DFT (r2SCAN) predicts that the (C_Al + Cl_O) complex in alpha-alumina (space group R-3c) (remark: C_Al–Cl_O(-2) can rearrange into a lower defect; C_Al–Cl_O(-2) has rearranged away from the named sites; C_Al–Cl_O can rearrange into a lower defect) has a metastable (-1/-2) double acceptor level above the valence band of 4.52 eV.

DFT (r2SCAN) predicts that the V_F^{0} defect in scheelite-type BiLiF4 (F-rich chemical potentials) has a ΔE_f without atomic relaxation of 5.59 eV and a change in total magnetic moment of 1 μ_B.

hybrid DFT (HSE06) gives the (1 0 0) surface plane of cesium tetradecahydrononaborate (space group P-1) (terminated by H (out of BH) over 2 H (out of B2H5), a half-occupied layer of H, a half-occupied layer of H, B2H3 (out of B2H5), B, B (out of BH) and BH, from the bulk band edges) a VBM depth below vacuum of 6.5 eV.

r2SCAN+rVV10 with HSE06 band edges gives the W_Ta defect in TaI2Cl3 (space group P-1) a (+1/0) donor level above the valence band of 0.76 eV, a (+1/0) donor level below the conduction band of 1.68 eV, a (0/-1) acceptor level above the valence band of 2.04 eV and a (0/-1) acceptor level below the conduction band of 0.40 eV.

r2SCAN+U gives the (110) surface of TiGeVO6 (space group P42nm) (ending in 3 O over Ti2Ge2V2O6) a γ_surf of 0.8 J m⁻².

r2SCAN+rVV10 with HSE06 band edges gives Se on S's site in InS (space group R3m) (site 3a at 0 0 0.5, in the growth that favours it most) a defect formation energy at the valence band maximum (q = 0) of 0.04 eV.

hybrid DFT (HSE06) predicts that the (001) surface of Ag3Hg2In3Te8 (space group P-4) (ending in half a plane of Hg over 2 Te, from the bulk band edges) has a VBM depth below vacuum of 5.1 eV.

hybrid DFT (HSE06) predicts that the (F_N + S_N) complex in α-gallium nitride has a binding energy (E_F at the VBM, isolated defects minus complex) of -0.87 eV, a binding energy (E_F at midgap, isolated defects minus complex) of -0.87 eV, a binding energy (E_F at the CBM, isolated defects minus complex) of 0.85 eV and a binding energy (neutral defects, isolated defects minus complex) of 0.85 eV.

PBE0 predicts that W on Hf's site next to interstitial O in monoclinic HfO2 (space group P21/c) has a (0/-1) acceptor level above the valence band of 3.68 eV.

DFT (r2SCAN) gives the (0 1 0) surface plane of Cr2Zr (space group Cmcm) (terminated by Cr over 2 Zr) a vacuum work function of 3.7 eV.

r2SCAN with HSE06 band edges predicts that La on Sr's site in Sr2ZrO4 (space group Pbam) (in the growth that favours it most) (remark: further charges may be stable) has a ΔH_f (E_F = E_VBM + E_g/2) of -1.71 eV.

r2SCAN with HSE06 band edges gives the Pb_i defect in cerussite (lead carbonate) (space group Pnma) (remark: further charges may be stable) a (+4/+2) transition level above the valence band of 0.34 eV, a (+4/+2) transition level below the conduction band of 4.29 eV, a (+2/0) transition level above the valence band of 3.21 eV and a (+2/0) transition level below the conduction band of 1.42 eV.